Simulation summary

We ran WC on InGaAsSb [P3m1] (remark: doubtful: it includes the strain energy of another functional's geometry) and found that its ΔHf is -0.12 eV atom⁻¹.
When cubic intermetallic CoRu [Pm3̄m] (on the lattice of CoFe) is calculated with TPSS, the N(E) within ~0.2 eV of EF is 1.384 states/eV per atom, the avg. Fermi velocity vF is 3.727 10⁵ m/s, the spin polarization near EF is -49.42 % and the maximum spin magnetic moment on a single atom is 1.239 Bohr magnetons.
When D022 Mn₃Ga is calculated with DFT-LDA (remark: doubtful), the V/N is 11.1 Å^3/atom.
When rhombohedral ScAl₃O₆ (scandium aluminum oxide) [R3] (+1.2% uniaxial strain along [0001]) is calculated with DFT (PBEsol), the cell length a is 4.906 Å, the c-axis length is 13.38 Å, the ρ_calc is 3.963 g cm⁻³, the mean nearest-neighbour distance is 1.889 Å, the shortest Al–X distance (X in the first shell) is 1.863 Å and the longest center-to-vertex distance in the Al coordination polyhedron is 2.010 Å.